Relaxed structures from a DFT study of Ta((CH3)3CN) adsorbed on Al-terminated Al3Ta(110) precovered with 17.2 Al per nm²

They can include metastable forms and reference structures, such as a clean host or a free molecule. Learned potentials proposed many of the starting structures, and made any amorphous part.

A slab (Al90C4H9NTa19), relaxed in rev-vdW-DF2 with the first 48 atoms held:
123
Lattice="10.8783 0 0 -2.7196 12.8247 0 0 0 30" pbc="T T F"
Al 1.36 2.138 6
Al 4.079 2.138 6
Al 6.799 2.138 6
Al 9.518 2.138 6
Al -1.36 6.412 6
Al 1.36 6.412 6
Al 4.079 6.412 6
Al 6.799 6.412 6
Al -1.36 10.687 6
Al 1.36 10.687 6
Al 4.079 10.687 6
Al 6.799 10.687 6
Al 0 0 7.36
Ta 2.72 0 7.36
Al 5.439 0 7.36
Ta 8.159 0 7.36
Ta 0 4.275 7.36
Al 2.72 4.275 7.36
Ta 5.439 4.275 7.36
Al 8.159 4.275 7.36
Al 0 8.55 7.36
Ta 2.72 8.55 7.36
Al 5.439 8.55 7.36
Ta 8.159 8.55 7.36
Al 1.36 2.138 8.72
Al 4.079 2.138 8.72
Al 6.799 2.138 8.72
Al 9.518 2.138 8.72
Al -1.36 6.412 8.72
Al 1.36 6.412 8.72
Al 4.079 6.412 8.72
Al 6.799 6.412 8.72
Al -1.36 10.687 8.72
Al 1.36 10.687 8.72
Al 4.079 10.687 8.72
Al 6.799 10.687 8.72
Ta 0 0 10.079
Al 2.72 0 10.079
Ta 5.439 0 10.079
Al 8.159 0 10.079
Al 0 4.275 10.079
Ta 2.72 4.275 10.079
Al 5.439 4.275 10.079
Ta 8.159 4.275 10.079
Ta 0 8.55 10.079
Al 2.72 8.55 10.079
Ta 5.439 8.55 10.079
Al 8.159 8.55 10.079
Al 1.353 2.139 11.422
Al 4.079 2.141 11.445
Al 6.797 2.139 11.434
Al 9.519 2.142 11.437
Al -1.36 6.411 11.448
Al 1.362 6.412 11.446
Al 4.083 6.414 11.437
Al 6.799 6.414 11.441
Al -1.364 10.687 11.423
Al 1.36 10.681 11.444
Al 4.075 10.685 11.433
Al 6.8 10.686 11.435
Ta 2.693 -0.001 12.714
Ta 8.164 0 12.745
Ta 2.729 8.543 12.749
Ta 0 4.281 12.774
Ta 5.451 4.28 12.752
Ta 8.162 8.549 12.769
Al 2.733 4.289 12.902
Al 8.156 4.276 12.945
Al 0.013 8.53 12.907
Al 5.44 8.556 12.935
Al 5.428 0 12.958
Al 10.871 0.002 12.954
Al 1.361 2.208 14.107
Al -1.358 10.619 14.111
Al 4.074 2.146 14.184
Al 6.767 2.126 14.153
Al 9.509 2.122 14.172
Al -1.345 6.411 14.204
Al 1.383 6.403 14.197
Al 4.109 6.413 14.169
Al 6.819 6.43 14.18
Al 1.357 10.676 14.183
Al 4.051 10.7 14.154
Al 6.789 10.703 14.168
Al 2.353 0.004 15.34
Al 8.131 0.004 15.544
Al 0.074 4.256 15.642
Al 5.572 4.303 15.571
Al 2.848 8.533 15.578
Al 8.239 8.561 15.627
Al 2.836 4.378 15.784
Al 0.112 8.448 15.798
Al 5.558 8.559 15.911
Al 5.234 0.007 16
Al 8.278 4.293 15.962
Al 9.585 2.037 16.943
Al 1.521 2.203 16.933
Al -1.2 10.624 16.929
Al 6.87 10.791 16.927
Al 6.926 2.152 16.958
Al 4.247 2.309 17.02
Al -1.282 6.424 17.027
Al 1.447 6.407 17.021
Al 4.167 6.44 17.012
Al 6.876 6.415 17.024
Al 1.53 10.525 17.032
Al 4.211 10.688 16.962
Al 0.284 0.001 17.769
Ta 3.025 0.003 17.997
N 0.619 12.799 19.774
H 2.581 11.419 20.947
H 5.42 1.132 20.983
H 1.027 10.593 21.233
C 0.886 12.767 21.182
H 3.949 2.091 21.292
C 4.476 1.159 21.547
C 1.638 11.464 21.512
H 1.728 0.917 21.699
H -1.076 11.96 21.672
C -0.447 12.819 21.949
H 4.705 1.165 22.623
H 1.865 11.408 22.587
H -0.274 12.794 23.035

A slab (Al90C4H9NTa19), relaxed in rev-vdW-DF2 with the first 48 atoms held:
123
Lattice="10.8783 0 0 -2.7196 12.8247 0 0 0 30" pbc="T T F"
Al 1.36 2.138 6
Al 4.079 2.138 6
Al 6.799 2.138 6
Al 9.518 2.138 6
Al -1.36 6.412 6
Al 1.36 6.412 6
Al 4.079 6.412 6
Al 6.799 6.412 6
Al -1.36 10.687 6
Al 1.36 10.687 6
Al 4.079 10.687 6
Al 6.799 10.687 6
Al 0 0 7.36
Ta 2.72 0 7.36
Al 5.439 0 7.36
Ta 8.159 0 7.36
Ta 0 4.275 7.36
Al 2.72 4.275 7.36
Ta 5.439 4.275 7.36
Al 8.159 4.275 7.36
Al 0 8.55 7.36
Ta 2.72 8.55 7.36
Al 5.439 8.55 7.36
Ta 8.159 8.55 7.36
Al 1.36 2.138 8.72
Al 4.079 2.138 8.72
Al 6.799 2.138 8.72
Al 9.518 2.138 8.72
Al -1.36 6.412 8.72
Al 1.36 6.412 8.72
Al 4.079 6.412 8.72
Al 6.799 6.412 8.72
Al -1.36 10.687 8.72
Al 1.36 10.687 8.72
Al 4.079 10.687 8.72
Al 6.799 10.687 8.72
Ta 0 0 10.079
Al 2.72 0 10.079
Ta 5.439 0 10.079
Al 8.159 0 10.079
Al 0 4.275 10.079
Ta 2.72 4.275 10.079
Al 5.439 4.275 10.079
Ta 8.159 4.275 10.079
Ta 0 8.55 10.079
Al 2.72 8.55 10.079
Ta 5.439 8.55 10.079
Al 8.159 8.55 10.079
Al 1.362 2.145 11.434
Al 4.08 2.136 11.438
Al 6.796 2.131 11.444
Al 9.518 2.14 11.44
Al -1.36 6.411 11.443
Al 1.354 6.417 11.435
Al 4.081 6.415 11.434
Al 6.795 6.41 11.419
Al -1.356 10.688 11.434
Al 1.356 10.686 11.448
Al 4.082 10.687 11.444
Al 6.791 10.687 11.415
Ta 8.133 8.556 12.748
Ta 2.724 0.007 12.753
Ta 8.167 0.007 12.768
Ta -0.003 4.281 12.75
Ta 5.443 4.268 12.758
Ta 2.724 8.547 12.755
Al 0.011 0.02 12.872
Al 2.719 4.296 12.91
Al 8.163 4.259 12.888
Al -0.008 8.549 12.983
Al 5.427 8.549 12.957
Al 2.722 12.809 12.959
Al 6.794 6.325 14.1
Al 6.796 10.781 14.095
Al 6.811 2.129 14.19
Al 1.383 2.174 14.154
Al 4.1 2.157 14.169
Al 9.537 2.154 14.177
Al 1.337 6.432 14.159
Al 4.077 6.415 14.164
Al 9.517 6.387 14.183
Al -1.357 10.716 14.155
Al 1.342 10.668 14.186
Al 4.084 10.673 14.186
Al 7.806 8.568 15.345
Al 2.833 0.073 15.561
Al 8.196 0.051 15.624
Al 0.086 4.266 15.59
Al 5.505 4.269 15.607
Al 2.749 8.538 15.57
Al 0.081 0.155 15.66
Al 8.253 4.174 15.739
Al 2.795 4.25 15.784
Al 5.516 0.018 15.965
Al -0.258 8.505 16.088
Al 6.941 6.298 16.928
Al 1.46 6.369 16.948
Al 4.106 6.371 16.919
Al 4.103 10.645 16.948
Al 6.819 10.784 16.922
Al -1.149 10.881 16.939
Al 9.586 2.148 16.998
Al 1.42 2.168 16.983
Al 4.134 2.16 17.007
Al 6.862 2.177 17.01
Al 1.45 10.608 16.97
Al -1.231 6.227 17.116
Al 5.587 8.47 17.52
Ta 8.308 8.547 17.817
N 8.284 10.692 18.174
H 1.167 0.09 19.432
C 8.316 11.003 19.638
H 6.813 12.569 19.551
H -0.442 11.536 19.669
H 6.142 10.944 19.863
H -1.379 9.192 20.022
C -1.415 11.961 19.967
H 7.686 8.954 20.127
C 6.986 11.619 20.081
C 8.536 9.65 20.34
H -1.381 12.173 21.047
H 6.993 11.826 21.162
H 8.578 9.73 21.438

A slab (Al90C4H9NTa19), relaxed in rev-vdW-DF2 with the first 48 atoms held:
123
Lattice="10.8783 0 0 -2.7196 12.8247 0 0 0 30" pbc="T T F"
Al 1.36 2.138 6
Al 4.079 2.138 6
Al 6.799 2.138 6
Al 9.518 2.138 6
Al -1.36 6.412 6
Al 1.36 6.412 6
Al 4.079 6.412 6
Al 6.799 6.412 6
Al -1.36 10.687 6
Al 1.36 10.687 6
Al 4.079 10.687 6
Al 6.799 10.687 6
Al 0 0 7.36
Ta 2.72 0 7.36
Al 5.439 0 7.36
Ta 8.159 0 7.36
Ta 0 4.275 7.36
Al 2.72 4.275 7.36
Ta 5.439 4.275 7.36
Al 8.159 4.275 7.36
Al 0 8.55 7.36
Ta 2.72 8.55 7.36
Al 5.439 8.55 7.36
Ta 8.159 8.55 7.36
Al 1.36 2.138 8.72
Al 4.079 2.138 8.72
Al 6.799 2.138 8.72
Al 9.518 2.138 8.72
Al -1.36 6.412 8.72
Al 1.36 6.412 8.72
Al 4.079 6.412 8.72
Al 6.799 6.412 8.72
Al -1.36 10.687 8.72
Al 1.36 10.687 8.72
Al 4.079 10.687 8.72
Al 6.799 10.687 8.72
Ta 0 0 10.079
Al 2.72 0 10.079
Ta 5.439 0 10.079
Al 8.159 0 10.079
Al 0 4.275 10.079
Ta 2.72 4.275 10.079
Al 5.439 4.275 10.079
Ta 8.159 4.275 10.079
Ta 0 8.55 10.079
Al 2.72 8.55 10.079
Ta 5.439 8.55 10.079
Al 8.159 8.55 10.079
Al 1.361 2.136 11.434
Al 4.079 2.134 11.444
Al 6.805 2.136 11.422
Al 9.518 2.133 11.437
Al 1.364 6.414 11.433
Al 4.079 6.418 11.444
Al 6.803 6.413 11.424
Al 9.517 6.414 11.435
Al -1.361 10.685 11.441
Al 1.356 10.686 11.437
Al 4.076 10.688 11.446
Al 6.799 10.688 11.448
Ta -0.005 4.274 12.744
Ta 5.465 4.276 12.715
Ta 2.709 8.556 12.75
Ta 8.155 8.55 12.771
Ta -0.012 12.818 12.75
Ta 5.438 12.818 12.774
Al 0.001 -0.001 12.947
Al -0.001 8.544 12.936
Al 5.425 8.569 12.907
Al 2.706 12.811 12.902
Al 2.73 4.274 12.957
Al 8.166 4.272 12.954
Al 6.796 2.067 14.108
Al 6.796 6.479 14.113
Al 1.391 2.148 14.153
Al 4.084 2.127 14.182
Al 9.527 2.153 14.172
Al -1.35 6.396 14.168
Al 1.389 6.399 14.154
Al 4.082 6.423 14.183
Al -1.381 10.669 14.18
Al 1.33 10.686 14.168
Al 4.054 10.697 14.197
Al 6.783 10.689 14.205
Al 5.802 4.271 15.343
Al 0.03 4.272 15.541
Al 8.084 0.021 15.641
Al 8.077 8.538 15.629
Al 2.59 8.568 15.58
Al -0.134 12.795 15.569
Al 5.325 8.652 15.795
Al 2.602 12.723 15.787
Al -0.121 8.543 15.913
Al 2.923 4.269 16.001
Al 8.039 12.814 15.968
Al 6.634 2.072 16.933
Al 9.448 2.249 16.942
Al 9.443 6.302 16.925
Al 6.637 6.478 16.934
Al 3.909 1.966 17.014
Al 1.232 2.129 16.957
Al 1.224 6.413 16.961
Al 3.907 6.576 17.033
Al -1.439 10.687 17.024
Al 1.271 10.661 17.012
Al 3.992 10.692 17.021
Al 6.72 10.679 17.027
Al 7.862 4.274 17.785
Ta 5.117 4.26 17.998
N 4.726 4.165 19.758
H 2.795 2.578 20.723
H 2.235 4.271 20.708
C 4.359 4.037 21.138
C 2.898 3.555 21.217
H 5.206 2.039 21.307
H 3.844 6.145 21.327
H 6.335 3.349 21.74
H 5.537 5.768 21.741
C 5.29 3.013 21.81
C 4.5 5.411 21.818
H 2.577 3.457 22.265
H 5.029 2.888 22.871
H 4.225 5.346 22.881

A slab (Al90C4H9NTa19), relaxed in rev-vdW-DF2 with the first 48 atoms held:
123
Lattice="10.8783 0 0 -2.7196 12.8247 0 0 0 30" pbc="T T F"
Al 1.36 2.138 6
Al 4.079 2.138 6
Al 6.799 2.138 6
Al 9.518 2.138 6
Al -1.36 6.412 6
Al 1.36 6.412 6
Al 4.079 6.412 6
Al 6.799 6.412 6
Al -1.36 10.687 6
Al 1.36 10.687 6
Al 4.079 10.687 6
Al 6.799 10.687 6
Al 0 0 7.36
Ta 2.72 0 7.36
Al 5.439 0 7.36
Ta 8.159 0 7.36
Ta 0 4.275 7.36
Al 2.72 4.275 7.36
Ta 5.439 4.275 7.36
Al 8.159 4.275 7.36
Al 0 8.55 7.36
Ta 2.72 8.55 7.36
Al 5.439 8.55 7.36
Ta 8.159 8.55 7.36
Al 1.36 2.138 8.72
Al 4.079 2.138 8.72
Al 6.799 2.138 8.72
Al 9.518 2.138 8.72
Al -1.36 6.412 8.72
Al 1.36 6.412 8.72
Al 4.079 6.412 8.72
Al 6.799 6.412 8.72
Al -1.36 10.687 8.72
Al 1.36 10.687 8.72
Al 4.079 10.687 8.72
Al 6.799 10.687 8.72
Ta 0 0 10.079
Al 2.72 0 10.079
Ta 5.439 0 10.079
Al 8.159 0 10.079
Al 0 4.275 10.079
Ta 2.72 4.275 10.079
Al 5.439 4.275 10.079
Ta 8.159 4.275 10.079
Ta 0 8.55 10.079
Al 2.72 8.55 10.079
Ta 5.439 8.55 10.079
Al 8.159 8.55 10.079
Al 1.366 2.137 11.445
Al 1.361 6.418 11.403
Al 4.078 6.414 11.414
Al 6.794 6.406 11.407
Al 9.515 6.411 11.395
Al -1.355 10.689 11.447
Al 4.072 2.134 11.468
Al 6.804 2.131 11.454
Al 9.515 2.136 11.463
Al 1.356 10.694 11.464
Al 4.086 10.695 11.456
Al 6.794 10.687 11.46
Ta -0.005 4.313 12.693
Ta 5.432 4.273 12.722
Ta 8.146 8.508 12.694
Ta 2.723 8.556 12.718
Al 0.025 -0.001 12.913
Al 5.462 0.004 12.929
Ta 8.187 0.001 12.927
Al 8.152 4.345 12.901
Al 2.713 4.374 12.927
Al -0.006 8.477 12.898
Al 5.432 8.455 12.929
Ta 0.009 12.823 12.916
Al 1.362 2.359 14.137
Al -1.355 6.404 14.089
Al 4.07 6.415 14.146
Al 6.775 6.36 14.126
Al 1.381 6.477 14.11
Al -1.36 10.456 14.147
Al 4.029 2.33 14.217
Al 6.804 2.299 14.185
Al 9.51 2.371 14.198
Al 1.317 10.49 14.21
Al 4.097 10.541 14.186
Al 6.791 10.46 14.185
Al 9.677 0.002 15.482
Al 0.069 4.549 15.489
Al 8.158 8.266 15.495
Al -1.187 12.823 15.486
Al 7.037 0.016 15.619
Al 5.426 4.346 15.563
Al 2.756 8.505 15.566
Al 1.513 12.817 15.57
Al 8.1 3.568 16.407
Al 2.752 3.752 16.429
Al 0.042 9.06 16.397
Al 5.397 9.252 16.422
Al 0.191 2.241 16.623
Al 8.328 10.574 16.622
Al 7.116 6.122 16.934
Al 1.655 6.345 16.924
Al -1.084 6.564 16.949
Al 4.418 6.624 16.904
Al 5.595 1.975 16.967
Al 2.94 10.876 16.998
Al 2.852 1.387 17.586
Al 0.123 11.419 17.575
Al 8.64 1.36 17.733
Al 5.887 11.49 17.728
Ta -2.505 12.817 17.918
N -0.526 12.817 18.766
H 0.147 0.809 20.277
H -2.495 11.817 20.273
C -0.539 12.808 20.263
H 2.289 2.157 20.434
H -0.247 10.65 20.418
H 3.872 1.332 20.493
H 1.26 11.606 20.478
C -2.02 12.745 20.663
C 2.819 1.265 20.806
C 0.206 11.582 20.795
H -2.18 12.741 21.753
H 2.787 1.281 21.907
H 0.178 11.554 21.895

A slab (Al90C4H9NTa19), relaxed in rev-vdW-DF2 with the first 48 atoms held:
123
Lattice="10.8783 0 0 -2.7196 12.8247 0 0 0 30" pbc="T T F"
Al 1.36 2.138 6
Al 4.079 2.138 6
Al 6.799 2.138 6
Al 9.518 2.138 6
Al -1.36 6.412 6
Al 1.36 6.412 6
Al 4.079 6.412 6
Al 6.799 6.412 6
Al -1.36 10.687 6
Al 1.36 10.687 6
Al 4.079 10.687 6
Al 6.799 10.687 6
Al 0 0 7.36
Ta 2.72 0 7.36
Al 5.439 0 7.36
Ta 8.159 0 7.36
Ta 0 4.275 7.36
Al 2.72 4.275 7.36
Ta 5.439 4.275 7.36
Al 8.159 4.275 7.36
Al 0 8.55 7.36
Ta 2.72 8.55 7.36
Al 5.439 8.55 7.36
Ta 8.159 8.55 7.36
Al 1.36 2.138 8.72
Al 4.079 2.138 8.72
Al 6.799 2.138 8.72
Al 9.518 2.138 8.72
Al -1.36 6.412 8.72
Al 1.36 6.412 8.72
Al 4.079 6.412 8.72
Al 6.799 6.412 8.72
Al -1.36 10.687 8.72
Al 1.36 10.687 8.72
Al 4.079 10.687 8.72
Al 6.799 10.687 8.72
Ta 0 0 10.079
Al 2.72 0 10.079
Ta 5.439 0 10.079
Al 8.159 0 10.079
Al 0 4.275 10.079
Ta 2.72 4.275 10.079
Al 5.439 4.275 10.079
Ta 8.159 4.275 10.079
Ta 0 8.55 10.079
Al 2.72 8.55 10.079
Ta 5.439 8.55 10.079
Al 8.159 8.55 10.079
Al 1.353 2.139 11.422
Al 4.079 2.141 11.444
Al 6.797 2.139 11.434
Al 9.519 2.142 11.437
Al -1.36 6.411 11.448
Al 1.362 6.412 11.446
Al 4.083 6.414 11.437
Al 6.8 6.414 11.441
Al -1.364 10.687 11.424
Al 1.36 10.681 11.445
Al 4.075 10.685 11.433
Al 6.8 10.686 11.435
Ta 2.693 -0.001 12.715
Ta 8.164 0.001 12.745
Ta 2.729 8.543 12.75
Ta 0 4.281 12.774
Ta 5.451 4.281 12.75
Ta 8.162 8.549 12.77
Al 2.733 4.289 12.902
Al 8.157 4.276 12.946
Al 0.013 8.53 12.907
Al 5.44 8.556 12.935
Al 5.428 0 12.959
Al 10.871 0.002 12.954
Al 1.361 2.208 14.108
Al -1.358 10.62 14.113
Al 4.074 2.147 14.183
Al 6.767 2.127 14.154
Al 9.509 2.121 14.172
Al -1.345 6.411 14.205
Al 1.383 6.402 14.197
Al 4.108 6.413 14.168
Al 6.819 6.43 14.18
Al 1.356 10.676 14.183
Al 4.05 10.7 14.154
Al 6.789 10.704 14.168
Al 2.355 0.003 15.342
Al 8.126 0.002 15.543
Al 0.071 4.254 15.642
Al 5.569 4.302 15.57
Al 2.845 8.532 15.579
Al 8.237 8.561 15.627
Al 2.833 4.376 15.786
Al 0.11 8.447 15.798
Al 5.556 8.557 15.912
Al 5.231 0.004 16.003
Al 8.275 4.287 15.964
Al 9.583 2.03 16.942
Al 1.518 2.202 16.934
Al -1.203 10.621 16.932
Al 6.869 10.794 16.926
Al 6.922 2.148 16.959
Al 4.243 2.305 17.017
Al -1.284 6.421 17.027
Al 1.443 6.406 17.021
Al 4.164 6.439 17.011
Al 6.874 6.413 17.023
Al 1.527 10.522 17.034
Al 4.209 10.686 16.963
Al 0.286 -0.001 17.776
Ta 3.029 0.005 18
N 3.385 0.021 19.769
H 3.098 12.449 20.796
H 5.424 1.361 20.864
C 3.712 0.046 21.164
C 5.208 0.38 21.313
H 1.293 10.714 21.259
H 3.054 2.107 21.415
H -0.368 11.238 21.643
H 1.788 0.892 21.734
C 0.696 11.486 21.768
C 2.857 1.12 21.859
H 5.499 0.404 22.375
H 0.939 11.471 22.841
H 3.087 1.164 22.934

A slab (Al90Ta18), relaxed in rev-vdW-DF2 with the first 48 atoms held:
108
Lattice="10.8783 0 0 -2.7196 12.8247 0 0 0 30" pbc="T T F"
Al 1.36 2.138 6
Al 4.079 2.138 6
Al 6.799 2.138 6
Al 9.518 2.138 6
Al -1.36 6.412 6
Al 1.36 6.412 6
Al 4.079 6.412 6
Al 6.799 6.412 6
Al -1.36 10.687 6
Al 1.36 10.687 6
Al 4.079 10.687 6
Al 6.799 10.687 6
Al 0 0 7.36
Ta 2.72 0 7.36
Al 5.439 0 7.36
Ta 8.159 0 7.36
Ta 0 4.275 7.36
Al 2.72 4.275 7.36
Ta 5.439 4.275 7.36
Al 8.159 4.275 7.36
Al 0 8.55 7.36
Ta 2.72 8.55 7.36
Al 5.439 8.55 7.36
Ta 8.159 8.55 7.36
Al 1.36 2.138 8.72
Al 4.079 2.138 8.72
Al 6.799 2.138 8.72
Al 9.518 2.138 8.72
Al -1.36 6.412 8.72
Al 1.36 6.412 8.72
Al 4.079 6.412 8.72
Al 6.799 6.412 8.72
Al -1.36 10.687 8.72
Al 1.36 10.687 8.72
Al 4.079 10.687 8.72
Al 6.799 10.687 8.72
Ta 0 0 10.079
Al 2.72 0 10.079
Ta 5.439 0 10.079
Al 8.159 0 10.079
Al 0 4.275 10.079
Ta 2.72 4.275 10.079
Al 5.439 4.275 10.079
Ta 8.159 4.275 10.079
Ta 0 8.55 10.079
Al 2.72 8.55 10.079
Ta 5.439 8.55 10.079
Al 8.159 8.55 10.079
Al 4.079 2.131 11.443
Al 6.806 2.137 11.415
Al -1.359 6.41 11.417
Al 1.362 6.404 11.434
Al 4.075 6.417 11.426
Al 6.794 6.418 11.414
Al -1.351 10.688 11.422
Al 4.086 10.693 11.448
Al 6.801 10.695 11.439
Al 1.368 2.132 11.45
Al 9.52 2.14 11.456
Al 1.361 10.682 11.46
Ta 0.002 4.254 12.748
Ta 5.431 4.272 12.712
Ta 2.719 8.566 12.749
Ta 8.16 8.556 12.713
Al 0.041 0.008 12.894
Ta 8.186 0.023 12.882
Al 8.15 4.356 12.899
Al -0.004 8.457 12.902
Ta 0.027 12.802 12.884
Al 2.759 12.82 12.891
Al 2.711 4.325 12.952
Al 5.432 8.514 12.951
Al 6.784 2.29 14.082
Al 4.071 6.425 14.134
Al 6.792 6.422 14.108
Al 9.511 6.381 14.12
Al -1.36 10.524 14.097
Al 1.376 2.205 14.177
Al 4.051 2.271 14.161
Al 9.461 2.335 14.185
Al 1.351 6.422 14.163
Al 1.311 10.479 14.197
Al 4.102 10.639 14.17
Al 6.785 10.564 14.151
Al 9.886 0.073 15.532
Al 5.479 4.408 15.517
Al 8.188 8.409 15.53
Al 1.726 12.757 15.525
Al 7.256 0.175 15.636
Al 0.075 4.315 15.602
Al 2.867 8.53 15.599
Al -0.91 12.668 15.624
Al 7.951 3.199 16.436
Al 2.861 3.342 16.407
Al 5.591 9.527 16.374
Al -0.195 9.566 16.458
Al 8.081 5.843 16.574
Al 2.704 5.979 16.62
Al -0.126 6.9 16.581
Al 5.449 6.917 16.637
Al 5.422 2.075 16.838
Al 8.168 10.755 16.84
Al 0.577 1.925 16.961
Al 3.298 10.924 16.97
Al 3.091 1.108 17.896
Al 9.025 1.374 17.908
Al 0.846 11.448 17.889
Al 5.828 11.719 17.9
